First-principles data

We ran r2SCAN ΔSCF on r2SCAN+rVV10 geometries on a Si atom (in C4H12NSi; bonded to 2 H and N, and to N of the surface) of the adsorbed product of the step SiH2(NEt2)2 → SiH2(NEt2)* + NEt2* on clean (100)-oriented TiN surface (adsorbed at an areal density of 0.86/nm²) (remark: not checked against measurements; the program warned about the relaxation's electronic state; the product may have lower forms) and found that its initial-state part of the Si 2p3/2 shift (relative to Si bonded to 2 H and 2 N in gaseous SiH2(NEt2)2, after adding the adsorbate-free surface's work function) is 1.01 eV.